[HSE06 on r2SCAN geometries] low-density a-InGaZnO4 model with ρ = 5.53 g·cm⁻³, H atom (neighbours In at 1.78 Å (which has 3 O); nearest O at 2.73 and 2.77 Å) at an O vacancy with one H 2.6 Å away (charge 0; as H on metal; the missing O was bonded to 4 In; the metals nearest to the vacant site are In at 2.1 Å, In at 2.2 Å, In at 2.6 Å, In at 2.7 Å and Ga at 3.6 Å) (remark: not checked against measurements; a learned potential made the glass; this form is never the stable one in HSE06): isotropic ¹H hyperfine coupling = 64.7 MHz, principal ¹H hyperfine value (smallest in size) = 63.2 MHz, principal ¹H hyperfine value (middle in size) = 64.1 MHz, principal ¹H hyperfine value (largest in size) = 66.8 MHz
[LAK on r2SCAN geometries] amorphous InGaZnO_x (In/Ga/Zn molar ratio 2/1/2), H atom (neighbours Ga at 1.68 Å (which has 4 O), Ga at 1.89 Å (4 O); nearest O at 2.56 and 2.60 Å) at an O vacancy holding one H (charge 0; as H on metal; the missing O was bonded to 2 In and 1 Ga; nearest metals Ga at 1.6 Å, In at 1.7 Å, Ga at 3.3 Å, In at 3.4 Å and Zn at 3.5 Å) (remark: not checked against measurements; a learned potential made the glass; it may ionize in a larger cell; this form is never the stable one in HSE06): isotropic ¹H hyperfine coupling = 93 MHz, principal ¹H hyperfine value (smallest in size) = 89.0 MHz, principal ¹H hyperfine value (middle in size) = 89.0 MHz, principal ¹H hyperfine value (largest in size) = 99.0 MHz
[HSE06 on r2SCAN geometries] amorphous InGaZnO_x (In/Ga/Zn molar ratio 1/1/2), H atom (neighbours Ga at 1.69 Å (which has 3 O), Zn at 1.85 Å (3 O), Zn at 1.92 Å (3 O); nearest O at 2.55 and 2.73 Å) at an O vacancy with one H 3.4 Å away (charge 0; as H on metal; the missing O was bonded to 1 Ga and 3 Zn; the metals nearest to the vacant site are Zn at 1.8 Å, Ga at 1.8 Å, Zn at 2.9 Å, Zn at 3.4 Å and Zn at 3.4 Å) (remark: not checked against measurements; a learned potential made the glass; this form is never the stable one in HSE06): isotropic ¹H hyperfine coupling = 3.2 MHz, principal ¹H hyperfine value (smallest in size) = 1.9 MHz, principal ¹H hyperfine value (middle in size) = 2.2 MHz, principal ¹H hyperfine value (largest in size) = 5.5 MHz
[LAK on r2SCAN geometries] amorphous InGaZnO_x (In/Ga/Zn molar ratio 4/1/1), H atom (neighbours Ga at 1.79 Å (which has 4 O), In at 1.84 Å (5 O); nearest O at 2.47 and 2.49 Å) at an O vacancy with one H 4.2 Å away (charge 0; as H on metal; the missing O was bonded to 1 In and 2 Ga; the metals nearest to the vacant site are In at 1.9 Å, Zn at 2.0 Å, In at 2.4 Å, In at 2.5 Å and Ga at 3.4 Å) (remark: not checked against measurements; a learned potential made the glass; the structure isn't a minimum in HSE06; this form is never the stable one in HSE06): isotropic ¹H hyperfine coupling = 7.1 MHz, principal ¹H hyperfine value (smallest in size) = 6.3 MHz, principal ¹H hyperfine value (middle in size) = 6.6 MHz, principal ¹H hyperfine value (largest in size) = 8.4 MHz
[DFT (r2SCAN)] amorphous In-Ga-Zn oxide (In:Ga:Zn = 4:2:3), H that isn't a hydroxyl's at an O vacancy holding one H (charge 0; with one electron trapped on metals) (remark: not checked against measurements; a learned potential made the glass; such forms are almost never the stable ones; most sites may ionize in a larger cell; some sites have a separate and much higher structure than the next lower charge's): isotropic ¹H hyperfine coupling (mean over 12 sites) = 110 MHz, isotropic ¹H hyperfine coupling (lowest of 12 sites) = 7.0 MHz, isotropic ¹H hyperfine coupling (highest of 12 sites) = 383 MHz, scatter (1σ) of the isotropic ¹H hyperfine coupling (over 12 sites) = 102 MHz
[HSE06 on r2SCAN geometries] amorphous InGaZnO_x (In/Ga/Zn molar ratio 1/4/1), H atom (nearest O at 0.966 and 2.48 Å; its O has Ga at 1.94 Å (which has 6 O), In at 2.28 Å (6 O)) at an O vacancy with one H 3.0 Å away (charge 0; as a hydroxyl; the missing O was bonded to 1 In and 2 Ga; the metals nearest to the vacant site are Ga at 1.4 Å, In at 1.7 Å, Ga at 1.7 Å, Ga at 3.3 Å and Ga at 3.4 Å) (remark: not checked against measurements; a learned potential made the glass; it may ionize in a larger cell): isotropic ¹H hyperfine coupling = -0.2 MHz, principal ¹H hyperfine value (smallest in size) = -0.8 MHz, principal ¹H hyperfine value (middle in size) = -1.8 MHz, principal ¹H hyperfine value (largest in size) = 2.0 MHz
[LAK on r2SCAN geometries] amorphous In-Ga-O with In:Ga = 1:5, H atom (neighbours Ga at 1.51 Å (which has 3 O), In at 2.17 Å (6 O); nearest O at 2.13 and 2.40 Å) at an O vacancy with one H 3.3 Å away (charge 0; as H on metal; the missing O was bonded to 3 Ga; the metals nearest to the vacant site are Ga at 1.4 Å, Ga at 1.8 Å, Ga at 2.2 Å, Ga at 3.2 Å and Ga at 3.6 Å) (remark: not checked against measurements; a learned potential made the glass; this form is never the stable one in HSE06): isotropic ¹H hyperfine coupling = 6.3 MHz, principal ¹H hyperfine value (smallest in size) = 4.9 MHz, principal ¹H hyperfine value (middle in size) = 5.6 MHz, principal ¹H hyperfine value (largest in size) = 8.5 MHz
[HSE06 on r2SCAN geometries] amorphous In-Zn-O with In:Zn = 1:2, H atom (neighbours Zn at 1.63 Å (which has 3 O), Zn at 1.75 Å (3 O); nearest O at 2.62 and 2.75 Å) at an O vacancy holding one H (charge 0; as H on metal; the missing O was bonded to 1 In and 3 Zn; nearest metals Zn at 2.0 Å, Zn at 2.3 Å, Zn at 2.3 Å, In at 2.4 Å and Zn at 2.7 Å) (remark: not checked against measurements; a learned potential made the glass; it may ionize in a larger cell; this form is never the stable one in HSE06): isotropic ¹H hyperfine coupling = 25.1 MHz, principal ¹H hyperfine value (smallest in size) = 21.2 MHz, principal ¹H hyperfine value (middle in size) = 21.6 MHz, principal ¹H hyperfine value (largest in size) = 32.4 MHz
[LAK on r2SCAN geometries] amorphous Ga-Zn-O with Ga:Zn = 1:2, H atom (neighbours Zn at 1.65 Å (which has 3 O), Zn at 1.71 Å (3 O); nearest O at 2.91 and 2.96 Å) at an O vacancy holding one H (charge 0; as H on metal; the missing O was bonded to 1 Ga and 2 Zn; nearest metals Zn at 1.7 Å, Ga at 1.9 Å, Zn at 2.3 Å, Zn at 3.2 Å and Zn at 3.4 Å) (remark: not checked against measurements; a learned potential made the glass; it may ionize in a larger cell; this form is never the stable one in HSE06): isotropic ¹H hyperfine coupling = 163 MHz, principal ¹H hyperfine value (smallest in size) = 159 MHz, principal ¹H hyperfine value (middle in size) = 162 MHz, principal ¹H hyperfine value (largest in size) = 169 MHz
[DFT (r2SCAN)] amorphous In-Ga-Zn oxide (In:Ga:Zn = 2:1:3), H atom (neighbours Zn at 1.62 Å (which has 3 O), In at 1.84 Å (4 O); nearest O at 2.44 and 2.70 Å) at an O vacancy with one H 2.9 Å away (charge 0; as H on metal; the missing O was bonded to 3 In; the metals nearest to the vacant site are In at 2.1 Å, In at 2.5 Å, In at 2.6 Å, Ga at 2.7 Å and Ga at 3.1 Å) (remark: not checked against measurements; a learned potential made the glass; the structure isn't a minimum in HSE06; it may ionize in a larger cell; this form is never the stable one in HSE06): isotropic ¹H hyperfine coupling = 34 MHz, principal ¹H hyperfine value (smallest in size) = 32.3 MHz, principal ¹H hyperfine value (middle in size) = 32.6 MHz, principal ¹H hyperfine value (largest in size) = 37.1 MHz
[HSE06 on r2SCAN geometries] amorphous InGaZnO_x (In/Ga/Zn molar ratio 1/3/6), H atom (neighbours Ga at 1.74 Å (which has 3 O), Zn at 1.81 Å (3 O); nearest O at 2.72 and 2.82 Å) at an O vacancy holding one H (charge 0; as H on metal; the missing O was bonded to 2 Ga and 2 Zn; nearest metals Zn at 2.0 Å, Zn at 2.1 Å, Ga at 2.1 Å, Ga at 2.3 Å and Zn at 3.1 Å) (remark: not checked against measurements; a learned potential made the glass; this form is never the stable one in HSE06): isotropic ¹H hyperfine coupling = 47.2 MHz, principal ¹H hyperfine value (smallest in size) = 42.3 MHz, principal ¹H hyperfine value (middle in size) = 43.2 MHz, principal ¹H hyperfine value (largest in size) = 56.1 MHz
[LAK on r2SCAN geometries] amorphous In-Zn-O with In:Zn = 2:1, H atom (neighbours Zn at 1.72 Å (which has 3 O), In at 1.87 Å (3 O); nearest O at 2.65 and 2.77 Å) at an O vacancy with one H 3.3 Å away (charge 0; as H on metal; the missing O was bonded to 1 In and 2 Zn; the metals nearest to the vacant site are In at 2.0 Å, In at 2.0 Å, In at 2.6 Å, In at 2.7 Å and In at 3.8 Å) (remark: not checked against measurements; a learned potential made the glass; it may ionize in a larger cell; this form is never the stable one in HSE06): isotropic ¹H hyperfine coupling = 111 MHz, principal ¹H hyperfine value (smallest in size) = 109 MHz, principal ¹H hyperfine value (middle in size) = 111 MHz, principal ¹H hyperfine value (largest in size) = 114 MHz
[DFT (r2SCAN)] amorphous Ga-Zn-O with Ga:Zn = 1:5, H atom (neighbours Zn at 1.68 Å (which has 3 O), Zn at 1.70 Å (3 O); nearest O at 2.52 and 2.62 Å) at an O vacancy with one H 3.4 Å away (charge 0; as H on metal; the missing O was bonded to 1 Ga and 3 Zn; the metals nearest to the vacant site are Ga at 1.6 Å, Zn at 1.9 Å, Zn at 2.4 Å, Zn at 2.5 Å and Zn at 3.3 Å) (remark: not checked against measurements; a learned potential made the glass; the structure isn't a minimum in HSE06; this form is never the stable one in HSE06): isotropic ¹H hyperfine coupling = 5.4 MHz, principal ¹H hyperfine value (smallest in size) = 4.3 MHz, principal ¹H hyperfine value (middle in size) = 4.6 MHz, principal ¹H hyperfine value (largest in size) = 7.3 MHz
[DFT (r2SCAN)] amorphous Ga-Zn-O with Ga:Zn = 1:1, H atom (neighbours Ga at 1.56 Å (which has 3 O); nearest O at 2.40 and 2.72 Å) at an O vacancy with one H 3.2 Å away (charge 0; as H on metal; the missing O was bonded to 2 Ga and 1 Zn; the metals nearest to the vacant site are Ga at 1.6 Å, Zn at 1.7 Å, Zn at 2.6 Å, Ga at 3.1 Å and Ga at 3.2 Å) (remark: not checked against measurements; a learned potential made the glass; this form is never the stable one in HSE06): isotropic ¹H hyperfine coupling = 57 MHz, principal ¹H hyperfine value (smallest in size) = 54.6 MHz, principal ¹H hyperfine value (middle in size) = 55.2 MHz, principal ¹H hyperfine value (largest in size) = 61.4 MHz
[DFT (r2SCAN)] amorphous InGaZnO_x (In/Ga/Zn molar ratio 5/1/6), H atom (neighbours Zn at 1.86 Å (which has 3 O), In at 2.02 Å (5 O), In at 2.02 Å (2 O); nearest O at 2.70 and 2.71 Å) at an O vacancy holding one H (charge 0; as H on metal; the missing O was bonded to 2 In and 2 Zn; nearest metals In at 1.6 Å, In at 2.1 Å, Zn at 2.3 Å, Zn at 3.1 Å and Zn at 3.5 Å) (remark: not checked against measurements; a learned potential made the glass; it may ionize in a larger cell; this form is never the stable one in HSE06): isotropic ¹H hyperfine coupling = 135 MHz, principal ¹H hyperfine value (smallest in size) = 131 MHz, principal ¹H hyperfine value (middle in size) = 133 MHz, principal ¹H hyperfine value (largest in size) = 142 MHz